First-principles data

compound	case	theory	remark	piezoelectric constant d31 [pm/V]	piezoelectric constant d32 [pm/V]	piezoelectric constant d15 [pm/V]	piezoelectric constant d24 [pm/V]
polar orthorhombic (Pca2_1) Hf0.5Zr0.5O2, Gd on 6.25% of cation sites, Sc on 6.25% of cation sites, compensating O vacancies on 3.12% of O sites	stress-free, one quasi-random Hf14Zr14Gd2Sc2O62 cell, single domain, axis 1 the long one and 3 along the polarization as counted from fluorite	r2SCAN	not checked against measurements; the polar phase is strongly distorted	2.3	-2.0	4.5	13.7
polar o-ZrO2 with 12.5% of the cations replaced by Sb and 3.12% of the O sites left vacant as compensation	stress-free, one quasi-random Zr28Sb4O62 cell, single domain, axis 1 the long one and 3 along the polarization as counted from fluorite	HSE06	not checked against measurements; uncertain, as one strain is very soft	-0.2	-9.7	-9.6	2.9